Simulation summary

1. ZrTi7N4 (Imm2): DFT (LDA) (remark: doubtful: it includes the strain energy of another functional's geometry) energy of mixing from Zr2N and Ti2N in the P42/mnm structure 31.23 meV/atom